Computed values

Within VASP (PBE), 4e15 cm-3 doped 3C-SiC of thickness 20 µm is found to have a reverse breakdown voltage of 739 V, a critical electric field of 1.02 MV/cm and a field at which the electron ionization coefficient α equals 10⁴ cm⁻¹ of 1.08 MV/cm. rhombohedral TlLiO₂ (space group R3̄m) was studied in r2SCAN+rVV10, where its calculated E_gap equals 1.28 eV. orthorhombic Al₂Ni₃Ge (space group Cmcm) was studied in DFT (r2SCAN), where its calculated E_gap equals 0.00 eV. Within hybrid DFT (HSE06), rhombohedral La₄CO₄ (space group R3̄m) is found to have a calculated E_gap of 0.94 eV. Within r2SCAN+rVV10, monoclinic ZnTl₂O₂Cl₄ (space group C2/m) is found to have a net magnetic moment μ of 0.00 μ_B/atom. Cu₃Pd on the Cu(111) substrate at a temperature of 120 °C and a pressure of 100 Pa was studied in our DFT code (PBE), where its lowest energy of exchange with the subsurface layer equals 0.08 eV, its forward barrier of the O + H step equals 0.87 eV, its ΔE‡(OH + H) equals 0.75 eV and its log10 t_clean (t_clean in seconds) equals -0.79. The (100) surface of Ni3ZnN (space group Pm-3m) was studied in PET-MAD (on structures that it relaxed, not DFT), where its dissociative adsorption barrier of gas-phase NH₃ (MLIP, on MLIP-relaxed structures) equals 0.19 eV and its dissociation barrier of adsorbed NH₃ (MLIP, on MLIP-relaxed structures) equals 1.41 eV. orthorhombic OsRu₂CeB₂ (space group Cmmm) was studied in r2SCAN+rVV10, where its atomic volume equals 13.1 Å³/atom.